ordered In<sub>0.75</sub>Ga<sub>0.25</sub>As<sub>0.75</sub>Sb<sub>0.25</sub> (No. 6) (+1.5% uniaxial strain along [001], other dimensions held) was studied in GGA-PBEsol, where its energy relative to the unstrained structure equals 1.891 meV per atom and its uniaxial stress (tension positive) equals 1.412 GPa.
Within GGA-PBEsol, K<sub>2</sub>CdBr<sub>2</sub>Cl<sub>2</sub> (No. 12) (-2.25% biaxial strain in the (001) plane) is found to have an energy relative to the unstrained structure of 2.206 meV per atom and an average in-plane stress (tensile positive) of -0.536 GPa.